Crystal; System; Functional; Remark; Result
H2S adsorbed on the α-cristobalite SiO2 (101) surface (4.9 single silanols nm⁻²); coverage 0.61 per nm², intact; HSE06-D3//r2SCAN+rVV10; the same calculation in r2SCAN+rVV10 missed its lab check; binding energy to the surface (negative if bound) -0.45 eV
AlMe3 adsorbed on fluorinated monoclinic HfO2(001), with 7.6 bridging F per nm²; coverage 0.95 per nm², intact; RPA+rSE@PBEsol//r2SCAN+rVV10; "not checked against measurements; one of several forms of this termination; counts from the monomer, though the vapour can be largely dimers; the surface is metastable, as it has a lower form"; binding energy to the surface (negative if bound) -1.68 eV
AlEt3 adsorbed on Si(100)-(2×1), with one Cl on each dimer atom; coverage 0.85 per nm², intact; r2SCAN+rVV10; "not checked against measurements; counts from the monomer, though the vapour can be largely dimers; at best metastable, as a reacted form is lower in r2SCAN+rVV10"; binding energy to the surface (negative if bound) -0.56 eV
HfCl4 adsorbed on amorphous Al2O3 (F: 7.2 nm⁻²); coverage 0.90 per nm², intact; RPA+rSE@PBEsol//r2SCAN+rVV10; "not checked against measurements; one small patch, and a learned potential made the glass; the surface is metastable, as it has a lower form; at best metastable, as a reacted form is lower in r2SCAN+rVV10"; binding energy to the surface (negative if bound) -1.54 eV
Mo((CH3)3CN)2(N(CH3)2)2 adsorbed on Mo(110) precovered with 3.4 C2H5 per nm²; 1.75 nm² cell; r2SCAN+rVV10//rev-vdW-DF2; "the same calculation in rev-vdW-DF2 missed its lab check on clean surfaces; the layer rearranges into a higher form than its reference, and a lower one may exist"; "ΔE_ads (negative for stable adsorption) -2.85 eV; weakening of adsorption relative to the clean surface (positive if weaker) 2.43 eV"
Hf(NEt2)4 adsorbed on Ru(0001), with a quarter layer of O in hcp hollows (2×2); coverage 0.57 per nm², intact; r2SCAN+rVV10; not checked against measurements; binding energy to the surface (negative if bound) -3.16 eV